DFT results

Within r2SCAN+rVV10, the ligand transfer F* + Zn(acac)2 → acac* + ZnF(acac), which hands acac to a top La atom (originally bonded to 9 F) on LaF₃(0001) facet (surface area of 1.33 nm² per cell) is found to have a d_O-La (new bond, product) of 2.63 Å.